r2SCAN meta-GGA predicts that YHf2ZrN5 (space group #63) has a heat of formation of -1.93 eV atom⁻¹.